Computed values

Crystal & Space group & Method & Remark & ω_max(Γ) [cm-1] \\
\hline
Cs2HfS3 & Cmcm, no. 63 & r²SCAN+rVV10 & without LO-TO splitting & 397 \\
Co5Ga3 & Cmmm & r2SCAN meta-GGA & without LO-TO splitting & 287 \\
Co(PF6)2 & P-1 & r²SCAN+U+rVV10 & without LO-TO splitting & 942 \\
Ba2Sn3O8 & C2/m, no. 12 & r2SCAN meta-GGA & without LO-TO splitting & 618 \\
MnCrCl6 & C2, no. 5 & r²SCAN+U+rVV10 & has imaginary modes; without LO-TO splitting & 373 \\
SrCo2(AsO4)2 & P-1, no. 2 & r²SCAN+U & without LO-TO splitting & 899 \\
Nd2Ru2O7 & Fd-3m, no. 227 & PBEsol+U & without LO-TO splitting & 668 \\
MoCoB & Pnma, no. 62 & r2SCAN meta-GGA & without LO-TO splitting & 597 \\
Cu2MnGaSe4 & I-4, no. 82 & r2SCAN meta-GGA & without LO-TO splitting & 238 \\
Ca2Fe2O5 & Pnma, no. 62 & r²SCAN+U & without LO-TO splitting & 734 \\
La4Bi2O9 & P1, no. 1 & r2SCAN meta-GGA & without LO-TO splitting & 583 \\
TiV2O7 & Pa-3, no. 205 & r2SCAN meta-GGA & without LO-TO splitting & 1049 \\
CaLa3Ti4O12 & Pm & PBEsol+U & without LO-TO splitting & 698 \\
LiH3As2O7 & C2/m, no. 12 & r2SCAN meta-GGA & without LO-TO splitting & 3553 \\
YSbF8 & P2_1/m, no. 11 & r2SCAN meta-GGA & without LO-TO splitting & 697 \\
Ag2PdF5 & Immm & r2SCAN meta-GGA & without LO-TO splitting & 524 \\